DFT results

IrRh<sub>2</sub>W (Ama2, orthorhombic) by r²SCAN -> field gradient Vzz (W) 7.35 ×10²¹ V/m², field gradient's asymmetry (W) 0.90
Zn<sub>2</sub>LiRbO<sub>3</sub> (P4<sub>2</sub>/mnm, tetragonal) by r²SCAN -> distance to the next valence band 0.00 eV
Ta3V3Pt2 (R32) by r²SCAN -> elastic constant (C11) 368 GPa, elastic constant (C12) 147 GPa, elastic constant (C13) 161 GPa, elastic constant (C33) 338 GPa, elastic constant (C44) 129 GPa, elastic constant (C14) 31.8 GPa
Zn4Ga2Al3 (P3m1) by r²SCAN -> width of hyperbolic range 0.00 eV, mean interband ε2 from 800 to 2500 nm 88
PaK<sub>3</sub>Ge<sub>2</sub>Te<sub>6</sub> (C2/m, monoclinic) by r²SCAN+rVV10 shifted to the HSE06 gap -> refractive index at long wavelengths 2.94, electronic permittivity 8.67, refractive index at 589 nm 3.71, birefringence at long wavelengths 0.522, birefringence at 589 nm 1.234, onset of direct absorption at 1 per μm 2.08 eV
InNi<sub>2</sub>Ti<sub>2</sub>Sb (I-42d, tetragonal) by r²SCAN with spin–orbit coupling -> valence spin splitting 0.00 meV, conduction spin splitting 8 meV, conduction spin splitting coefficient α 0.18 eV Å
orthorhombic perovskite ZnNaF<sub>3</sub> by r²SCAN -> mean electron mass 0.50 electron masses
Mg8PtAg2 (C2/m) by r²SCAN -> bulk modulus 54 GPa